Simulation summary

* orthorhombic NaScSiO₄ [Pnma, orthorhombic]: DFT-HSE06 E_f -3.04 eV per atom
* orthorhombic lanthanum dioxymonocyanamide [Cmce, orthorhombic]: DFT-r2SCAN E_f -2.33 eV per atom
* monoclinic zirconium tritelluride [C2/m, monoclinic]: r2SCAN+D4 E_f -0.75 eV per atom
* trigonal LaAlWO₆ [P3̄1c, trigonal]: DFT-r2SCAN E_f -3.07 eV per atom